Calculated properties

Crystal; Symmetry; Case; Theory; Remark; Result
GeSiC; P1; Pb substituting for Ge (site 3 of 4), 1 in 8; GGA-PBEsol; -; substitution energy 1.47 eV
PbCd5S6; Pm; P substituting for S (P(S)) (site 1 of 6), substitution level 1/12; r²SCAN; doubtful; net spin magnetization integrated over the cell 0.996 μ_B
SrReF6; R-3; Nb substituting for Re (Nb(Re)), substitution level 1/4; DD-PBE0; -; "calculated ε(lowest unoccupied) − ε(highest occupied) 5.625 eV; net spin magnetization integrated over the cell 10 μ_B; highest spin moment of any atom 2.880 μ_B"
GaAl2As3(100) surface; Pmn2_1; 6.0 Å thick layer; GGA-PBEsol; -; E_vac − E_CBM 5.06 eV
MgNi2H3(110) surface; Cmce; 8.0 Å thick layer; EV93; -; calculated Eg 0.00 eV
Hf2NiGeSi; -; (010)-oriented slab, around 8 Å in thickness, indices relative to the ordered structure's axes; GGA-PBEsol; -; "cell parameter a 9.461 angstrom; lattice constant b 9.679 angstrom; mean nearest-neighbor separation 2.461 angstrom; thickness t measured between outermost atomic centres 6.099 angstrom"
PdNi5; P-6m2; -; GGA-PBEsol; -; "mean density of states in a window of roughly ±0.2 eV centred on EF 2.004 states/eV per atom; spin polarization near the Fermi level -81.56 %; Hill-averaged shear modulus GH 77.23 GPa; Hill-averaged Young's modulus 207.3 GPa; elastic constant C11 342.5 GPa; elastic constant C12 166.6 GPa"
LaY3S6; P21/m; (010) surface, 6.0 Å film; GGA-PBEsol; -; ionisation energy 5.74 eV